Calculated properties

Crystal  Space group  Case  Theory  Remark  Result
Nb1 O8 Sc1 Ta1 Y1  P2  uniaxial strain ε = +1% along [100]  MACE-MPA-0 (machine-learned potential)  -  energy relative to the unstrained cell 0.587 meV/atom; uniaxial stress, positive in tension 1.524 GPa
C2 Hf7 N2 Si1  Pmm2  -  BEEF-vdW  -  formation energy -0.67 eV/atom
Al7 As4 Sb3  R3  uniaxial strain ε = +1.6% along [0001]  DFT (r2SCAN)  -  hole mass (harmonic mean over directions) 0.249 m_e; energy relative to the unstrained cell 2.418 meV/atom; uniaxial stress, positive in tension 1.897 GPa
Ti2MoC2  P-6m2  -  WC  -  computed band gap 0.00 eV
B3Al5As3Bi5  R3m  -  DFT (r2SCAN)  -  density 6.066 g/cm³; mean distance to the nearest neighbour 2.425 Å; lattice constant a 4.090 Å; lattice constant c 81.47 Å; mean distance from the Bi site to its 4 nearest neighbours 2.581 Å
Ru7 Zr1  Fm-3m  -  PET-OMat-S (machine-learned potential)  -  longitudinal speed of sound in a polycrystal 6.068 km/s; transverse speed of sound in a polycrystal 3.214 km/s; elastic Debye temperature 437.7 K
C3H3IN2O3  P21/m  -  r2SCAN+D3(BJ)  -  formation energy -0.09 eV/atom
Ca1 Cu2 Sn2  I4/mmm  -  DFT (PBEsol)  -  volume 20.9 Å³/atom
Co5 Cu7  Cmmm  -  EAM (force field)  -  shear modulus (Hill average) 59.03 GPa; Young's modulus (Hill average) 154.0 GPa; Poisson's ratio (Hill average) 0.305; longitudinal speed of sound in a polycrystal 4.862 km/s; transverse speed of sound in a polycrystal 2.578 km/s; elastic Debye temperature 379.8 K
Co1 Cu1  Pm-3m  at a pressure of 10 GPa  SCAN+rVV10  -  density of states within about 0.2 eV of the Fermi level 0.795 states/eV per atom; mean Fermi velocity 3.959 10⁵ m/s; spin polarisation near the Fermi level -63.14 %; largest spin moment on one atom 1.764 μB
In2CuCrS4  Amm2  -  DFT (PBEsol)  -  volume 21.9 Å³/atom
Ba1 Hf1 N2 O8  P-3m1  -  AM05  doubtful: it includes the strain energy of another functional's geometry  formation energy -1.51 eV/atom
As1 N1 O1  Cc  cell parameters taken from PNO  mTASK  -  electron effective mass 0.56 m_e
Mg6CdAl  P4/mmm  -  DFT-LDA  doubtful: it includes the strain energy of another functional's geometry  formation energy -0.03 eV/atom
Mn1 Pt1 Zn2  I4/mmm  at a pressure of 3 GPa  DFT (r2SCAN)  -  bulk modulus 160 GPa
Li1 Na1 S1 Se3 V2  C2/m  (001) biaxial strain, ε = +3%  evGW0@r2SCAN  -  computed band gap 0.79 eV
Au1 C2 Ge1 Hf4  P-6m2  (0001) biaxial strain, ε = -1.5%  hybrid DFT (HSE06)  -  volume 15.9 Å³/atom
Ga2 Mn1 O8 Sb1  Cmmm  -  DFT (PBEsol)  -  longitudinal speed of sound in a polycrystal 7.397 km/s; transverse speed of sound in a polycrystal 3.965 km/s; elastic Debye temperature 608.0 K
C3 Nb1 Ta5  P31m  -  PBEsol+DMFT  -  largest lasting moment of a d shell in the paramagnet 0.023 μB; largest instantaneous moment of a d shell 1.679 μB; mass enhancement of the quasiparticles 1.016
ZrPdSi  P63mc  -  DFT (r2SCAN)  -  lattice constant a 4.222 Å; lattice constant c 6.642 Å; density 7.310 g/cm³; mean distance to the nearest neighbour 2.587 Å
HfFeNi6  P4/mmm  +2% uniaxial strain along [001]  OFR2  -  density of states within about 0.2 eV of the Fermi level 0.586 states/eV per atom; spin polarisation near the Fermi level -45.33 %; largest spin moment on one atom 3.101 μB
Al2 Ge1 Se1  I-42d  at a pressure of 4 GPa  DFT (r2SCAN)  -  volume 22.4 Å³/atom
GdNaS2  R-3m  -  MACE-MPA-0 (machine-learned potential)  -  formation energy -1.85 eV/atom
Co3 Ni2 Pt1 W2  Pmm2  -  DFT (r2SCAN)  -  formation energy 0.10 eV/atom